Simulation summary

InGaAl3N5 [Cm], O substituting for N (next to 2 Al, 1 Ga and 1 In), 1 in 15
functional: LDA
remark: doubtful: it includes the strain energy of another functional's geometry
substitutional energy: -0.98 eV

Pd$_5$CdP [#123], P-site Se, sublattice concentration 1/4
functional: SevenNet-0 (machine-learned potential)
substitutional energy: 1.26 eV

LaAu3As2 [P-1], Lu substituting for La, 1 in 4
functional: BEEF-vdW
remark: doubtful: it includes the strain energy of another functional's geometry
substitutional energy: 1.32 eV

scandium sesquisulfide (Sc$_2$S$_3$) [#70], Sc-site Nb (site 1 of 2), sublattice concentration 1/16
functional: GGA-PBEsol
remark: doubtful
substitutional energy: 2.63 eV

A15 Ta3Au [Pm-3n], Lu substituting for Au, 1 in 8
functional: HSE06
substitutional energy: 1.54 eV

enargite-type copper selenophosphate, Cu-site Sn (site 1 of 2), sublattice concentration 1/12
functional: mBEEF
remark: doubtful: it includes the strain energy of another functional's geometry
substitutional energy: 1.46 eV

Sc$_4$S$_3$ [#65], S-site Te (site 1 of 2), sublattice concentration 1/12
functional: HSE06
remark: doubtful: it includes the strain energy of another functional's geometry
substitutional energy: 2.24 eV

Ga$_7$AlTe$_2$Se$_6$ [#156], Ga-site In (site 3 of 7), sublattice concentration 1/28
functional: HSE06+D3(BJ)
substitutional energy: 0.22 eV